Al₂O₃ (amorphous), reaction Al-O + HF → Al-F + H-O of one molecule with one Al-O bond, at one 1.74 Å bond picked as typical, with the attacked Al bonded to 4 O, and the leaving O to 3 Al at angles of 114° and 116° to the bond, in the product by r2SCAN+rVV10 (remark: a learned potential made the glass; other bonds change too; the molecule splits at another bond first; the attacked bond doesn't fully break) → separation between the Al under attack and the departing O 1.85 Å, Al(attacked)–F(molecule) distance 1.73 Å, distance between the F of the molecule and the transferred H 3.35 Å, distance of the transferred hydrogen atom from the leaving oxygen atom 0.98 Å